Task: estimate the transition-state theory on HSE06-D3(BJ)//r²SCAN+rVV10 with a CCSD(T) cluster correction result for the etch step (*Si)3Si• + CHF3(g) → (*Si)3SiF + CHF2(g) (the dangling bond taking F from CHF3) on hydrogen-terminated silicon (111) with one Si-H bond per top-layer atom (1.15 nm² surface cell) (remark: this method missed its lab check on barriers; semilocal DFT tends to lower or remove radicals' barriers).
Answer: log10 of the reaction rate per free site in s⁻¹ from the gas phase at 1 Torr and 25 °C -23.5, log10 of the reaction rate per free site in s⁻¹ from the gas phase at 1 Torr and 250 °C -12.1, log10 of the reaction rate per free site in s⁻¹ from the gas phase at 1 Torr and 600 °C -5.7 and log10 of the rate constant in s⁻¹ for reaction from the adsorbed state at 25 °C -14.9

Q: What does transition-state theory on rev-vdW-DF2//r²SCAN+rVV10 give for the etch step (*NH)2(*O)SiF + H2O(g) → (*NH)(*O)SiF(OH) + *NH2 (H2O breaking the Si-N back bond; NH in place of two of the site's O neighbours) on α-cristobalite SiO2(101) with 4.9 single Si-OH groups per nm² (1.63 nm² surface cell) (remark: r2SCAN+rVV10 missed its lab check on barriers)?
A: The log10 of the reaction rate per free site (s⁻¹) from the gas at 1 Torr and 25 °C is -10.4, the log10 of the reaction rate per free site (s⁻¹) from the gas at 1 Torr and 250 °C is -5.2, the log10 of the reaction rate per free site (s⁻¹) from the gas at 1 Torr and 600 °C is -2.4, the log10 of the rate constant (s⁻¹) from the adsorbed state at 25 °C is -9.0, the log10 of the rate constant (s⁻¹) from the adsorbed state at 250 °C is 0.1 and the log10 of the rate constant (s⁻¹) from the adsorbed state at 600 °C is 4.8.